Calculations on PbZn2Pd8 in C2/m with DFT-r2SCAN yield a mean distance from the Pb site to its 12 nearest neighbours of 2.868 Å.
Calculations on Ca3La6BC2Pb3 in C2/m with DFT-r2SCAN yield a mean distance from the Pb site to its 12 nearest neighbours of 3.681 Å.